Computed values

r2SCAN gives Ca4 F1 O12 P3 Sr1 in P63, hexagonal a ρ_calc of 3.43 g/cc, a formation energy ΔEcp relative to the most competing phases of 4 meV per atom and a cohesive energy Ec of 5.89 eV per atom.

r2SCAN predicts that B6 Ba8 N12 Sr1 in Pm-3m, cubic has a ρ_calc of 4.65 g/cc, a formation energy ΔEcp relative to the most competing phases of -2 meV per atom and a cohesive energy Ec of 5.41 eV per atom.

r2SCAN gives the thorium lead carbide Th3PbC2 in P63/mmc, hexagonal a ρ_calc of 10.82 g/cc, a formation energy ΔEcp relative to the most competing phases of -8 meV per atom, a cohesive energy Ec of 6.48 eV per atom and a DOS(EF) of 0.46 per eV per atom.

In the lab, Ba5Sb4 (Gd5Si4 type, Pnma) shows a density of 5.37 g/cm³ (X-ray density, X-ray diffraction). r2SCAN predicts that Ba5Sb4 in Cmce has a ρ_calc of 5.21 g/cc, a formation energy ΔEcp relative to the most competing phases of -38 meV per atom and a cohesive energy Ec of 3.58 eV per atom.

r2SCAN gives the rubidium aluminum hydride Rb2AlH5 in Pnma, orthorhombic a ρ_calc of 2.80 g/cc, a formation energy ΔEcp relative to the most competing phases of 6 meV per atom and a cohesive energy Ec of 2.40 eV per atom.

r2SCAN gives Ge1 Li2 O6 Te1 in R3, rhombohedral (nonmagnetic calculation) a ρ_calc of 5.50 g/cc and a cohesive energy Ec of 4.32 eV per atom.

r2SCAN gives Na4 O5 Te1 in P-1, triclinic a ρ_calc of 4.10 g/cc, a formation energy ΔEcp relative to the most competing phases of -80 meV per atom and a cohesive energy Ec of 3.78 eV per atom.

r²SCAN+rVV10 gives MgHg2CdTe4 in I-42m a ρ_calc of 6.34 g/cc, a formation energy ΔEcp relative to the most competing phases of 11 meV per atom and a cohesive energy Ec of 2.29 eV per atom.